Computed values

Crystal	Case	Functional	Remark	Relative total energy (R3m phase taken as zero) [meV per atom]
wurtzite SiC	starting prototype: wurtzite	r²SCAN	doubtful: it includes the strain energy of another functional's geometry	3.92